Simulation summary

| compound | symmetry | case | theory | surface energy σ [J/m^2] |
|---|---|---|---|---|
| SrNdAlGeO6 | P42/m | (1 0 2) facet | r²SCAN | 1.5 |
| In8Ge6O21(BO3)(PO4) | P1 | (10-2) surface | r²SCAN | 1.1 |
| Pb11GdSbTe17 | P1 | (1 1 -1) facet | r2SCAN+rVV10 | 0.4 |
| Zr3WOs3 | R-3 | (41-50) facet | r²SCAN | 2.6 |